DFT results

Calculations on tetragonal Al3Pt4MgCa2 (P-4m2) with PBEsol yield a density of states within about 0.4 eV of the Fermi level of 0.410 states/eV per atom.